First-principles data

According to HSE06, orthorhombic Bi$_2$SiO$_5$ [Cmc2$_1$, #36] has a computed E$_{gap}$ of 4.1 eV.

At the r2SCAN+rVV10 level, Nb$_5$V$_7$O$_{30}$ [Pm, #6] shows a bulk elastic modulus of 127 GPa.

According to r2SCAN+rVV10, ZrTi4WO13 [C2/m] has a density ρ of 4.93 g cm⁻³, a ΔE vs. competing phases of 49 meV/atom and a cohesive energy per atom of 6.92 eV per atom.

According to r²SCAN, Sr$_3$PtTi$_2$O$_9$ [P$\bar{3}$c1, #165] has a density ρ of 6.42 g cm⁻³, a ΔE vs. competing phases of -3 meV/atom and a cohesive energy per atom of 5.94 eV per atom.

At the HSE06 level, CsDyMgSe$_3$ [Cmcm, #63] (remark: 4f levels left out) shows a computed E$_g$^dir of 3.34 eV and a computed energy gap including spin-orbit interaction of 3.14 eV.

According to r²SCAN, Zr$_{24}$Sn$_7$RuO$_{64}$ [P$\bar{4}$3m, #215] has a computed E$_{gap}$ of 2.1 eV.

According to PBEsol, Ba10La2Cu3O6N6 [Immm] has a volume of 20 Å³/atom.

At the r2SCAN+rVV10 level, a neutral missing rhodium atom (v$_\text{Rh}$) in Er$_2$NiRhSb$_2$ [P$\bar{4}$m2, #115] (Rh-rich chemical potentials) shows an E$_f$ of 0.6 eV.